Computed values

NbTaN<sub>2</sub> (space group P-3m1, No. 164)
functional: r²SCAN
average DOS within approximately ±0.2 eV of the Fermi level: 0.249 states/eV per atom
average electron speed at the Fermi level: 4.602 10⁵ m/s

Na<sub>6</sub>CS (space group P-6m2, No. 187)
functional: PBE+D3(BJ)
average DOS within approximately ±0.2 eV of the Fermi level: 0.224 states/eV per atom

CuC2N2S2, sheet
functional: AM05
average DOS within approximately ±0.2 eV of the Fermi level: 0.266 states/eV per atom

ZrPdSe4 (space group P2/m)
functional: revTPSS
average DOS within approximately ±0.2 eV of the Fermi level: 0.270 states/eV per atom

NiSi (space group Pmmn, No. 59), -1.5% uniaxial strain along [100]
functional: TPSS
average DOS within approximately ±0.2 eV of the Fermi level: 0.270 states/eV per atom
average electron speed at the Fermi level: 5.854 10⁵ m/s
energy relative to the unstrained structure: 0.714 meV per atom
uniaxial stress σ (positive in tension): -1.063 GPa

Pd3Ni3GeSi2 (space group P-6)
functional: rSCAN
average DOS within approximately ±0.2 eV of the Fermi level: 0.240 states/eV per atom

β′-TaRu
functional: RPBE
average DOS within approximately ±0.2 eV of the Fermi level: 1.016 states/eV per atom
average electron speed at the Fermi level: 4.696 10⁵ m/s

CsCl-type ScRu
functional: revTPSS
average DOS within approximately ±0.2 eV of the Fermi level: 0.860 states/eV per atom
average electron speed at the Fermi level: 5.484 10⁵ m/s

beta-TiPt
functional: PBE
average DOS within approximately ±0.2 eV of the Fermi level: 1.461 states/eV per atom
average electron speed at the Fermi level: 3.799 10⁵ m/s

WTiO<sub>4</sub> (space group I-4m2, No. 119)
functional: SCAN
average DOS within approximately ±0.2 eV of the Fermi level: 0.320 states/eV per atom

InGa<sub>2</sub>N<sub>2</sub>As (space group P3m1, No. 156), -3% biaxial strain in the (11-20) plane
functional: PBE+SOC
average DOS within approximately ±0.2 eV of the Fermi level: 0.097 states/eV per atom

Mo2VN3 (space group P-3m1), at 1.5 GPa
functional: PBEsol
average DOS within approximately ±0.2 eV of the Fermi level: 0.686 states/eV per atom

CsRb (space group P4/mmm, No. 123), -3.6% biaxial strain in the (001) plane, other dimensions held
functional: PBE
average DOS within approximately ±0.2 eV of the Fermi level: 0.997 states/eV per atom
average electron speed at the Fermi level: 4.576 10⁵ m/s

Ba<sub>3</sub>Al<sub>2</sub>Si<sub>2</sub> (space group Immm, No. 71), -1% biaxial strain in the (001) plane
functional: PBEsol
average DOS within approximately ±0.2 eV of the Fermi level: 0.540 states/eV per atom
energy relative to the unstrained structure: 1.613 meV per atom
mean in-plane stress (negative in compression): -0.781 GPa

WB<sub>4</sub> (space group Immm, No. 71), -0.75% biaxial strain in the (001) plane
functional: rev-vdW-DF2
average DOS within approximately ±0.2 eV of the Fermi level: 0.086 states/eV per atom

BiPd (space group P6<sub>3</sub>/mmc, No. 194)
functional: PBE
average DOS within approximately ±0.2 eV of the Fermi level: 0.491 states/eV per atom
average electron speed at the Fermi level: 8.206 10⁵ m/s

HfZr4N5 (space group I4/m), -1% uniaxial strain along [001]
functional: LDA
average DOS within approximately ±0.2 eV of the Fermi level: 0.303 states/eV per atom
energy relative to the unstrained structure: 2.367 meV per atom
uniaxial stress σ (positive in tension): -6.594 GPa

Ti<sub>2</sub>VTa<sub>2</sub>C<sub>5</sub> (space group R-3m, No. 166), +1.5% biaxial strain in the (0001) plane, other dimensions held
functional: PBEsol
remark: doubtful: the k-mesh, or the interpolation on it, may be too coarse
average DOS within approximately ±0.2 eV of the Fermi level: 0.359 states/eV per atom

WReS<sub>3</sub>Se, 2D slab, +1.5% uniaxial strain in its plane, at right angles to a shortest lattice vector
functional: PBE
average DOS within approximately ±0.2 eV of the Fermi level: 0.513 states/eV per atom
energy relative to the unstrained structure: 1.572 meV per atom
uniaxial stress (tension positive): 1.231 N/m

GaTa (space group Cmmm, No. 65)
functional: PBE
average DOS within approximately ±0.2 eV of the Fermi level: 0.406 states/eV per atom
average electron speed at the Fermi level: 5.502 10⁵ m/s

Pb<sub>3</sub>GeSn<sub>2</sub> (space group P3m1, No. 156), at 6 GPa
functional: WC
average DOS within approximately ±0.2 eV of the Fermi level: 0.154 states/eV per atom

SnCuO<sub>2</sub>, 2D slab, +3% uniaxial strain in its plane, at right angles to a shortest lattice vector
functional: LDA
remark: doubtful
average DOS within approximately ±0.2 eV of the Fermi level: 0.312 states/eV per atom

In<sub>2</sub>AuGaP<sub>4</sub> (space group Pmm2, No. 25), +1.2% biaxial strain in the (100) plane
functional: LDA
average DOS within approximately ±0.2 eV of the Fermi level: 0.373 states/eV per atom

Nb<sub>4</sub>TaN<sub>5</sub> (space group P-6m2, No. 187), +1% uniaxial strain along [0001]
functional: PBEsol
average DOS within approximately ±0.2 eV of the Fermi level: 0.090 states/eV per atom
energy relative to the unstrained structure: 2.377 meV per atom
uniaxial stress σ (positive in tension): 7.499 GPa

ZrTe<sub>2</sub> (space group P-3m1, No. 164)
functional: optB88-vdW
average DOS within approximately ±0.2 eV of the Fermi level: 0.290 states/eV per atom
average electron speed at the Fermi level: 4.166 10⁵ m/s

PtPb4 (space group Ccce), on the lattice of PtSn4
functional: PBE
average DOS within approximately ±0.2 eV of the Fermi level: 0.442 states/eV per atom

Pd2Ni2GeSi3 (space group Pm), +3% biaxial strain in the (001) plane
functional: PBEsol
average DOS within approximately ±0.2 eV of the Fermi level: 0.263 states/eV per atom
energy relative to the unstrained structure: 15.04 meV per atom
mean in-plane stress (negative in compression): 6.011 GPa

bcc Sn (space group Im-3m)
functional: PBE+D2
average DOS within approximately ±0.2 eV of the Fermi level: 0.599 states/eV per atom
average electron speed at the Fermi level: 14.32 10⁵ m/s
E − E<sub>β</sub>-Sn: -0.420 meV per atom

Pd (space group Fm-3m, No. 225), at 1.5 GPa
functional: PBE+SOC
average DOS within approximately ±0.2 eV of the Fermi level: 2.103 states/eV per atom
average electron speed at the Fermi level: 2.839 10⁵ m/s

Hf<sub>3</sub>TiAl<sub>2</sub>C<sub>2</sub> (space group P3m1, No. 156), -1.5% biaxial strain in the (10-10) plane
functional: PBEsol
average DOS within approximately ±0.2 eV of the Fermi level: 0.318 states/eV per atom
energy relative to the unstrained structure: 7.648 meV per atom
mean in-plane stress (negative in compression): -5.136 GPa

RuBiO<sub>3</sub> (space group Pm-3m, No. 221)
functional: PBE
average DOS within approximately ±0.2 eV of the Fermi level: 0.722 states/eV per atom
spin polarisation near the Fermi level: -48.82 %
largest local magnetic moment (spin contribution): 0.745 μB

CdRuP<sub>2</sub> (space group R3m, No. 160)
functional: PBEsol
remark: doubtful: the average over energy may be far from the value at the Fermi level itself, and can even change the other way
average DOS within approximately ±0.2 eV of the Fermi level: 0.798 states/eV per atom